{"compound": "clean Ru(0001)", "system": "surface Ru atom (bonded to 9 Ru, and to 2 C and Mg of the adsorbate; 0.1 Å above the adsorbate-free surface's top heavy atom; one of 2 alike) beside intact adsorbed MgCp2, areal coverage of 0.99 per square nanometer", "method": "r2SCAN ΔSCF on r2SCAN+rVV10 geometries", "remark": "its lab check passed, but had no case like this; partly dissociated, with a bond stretched by over 18%", "ruthenium 3d5/2 electron binding energy below the Fermi level after calibration against a single experimental peak [eV]": 279.76, "Ru 3d5/2 binding energy shift relative to the substrate peak [eV]": -0.23, "Ru 3d5/2 initial-state shift vs. the substrate line [eV]": -0.19, "Ru 3d5/2 final-state shift vs. the substrate line [eV]": -0.04}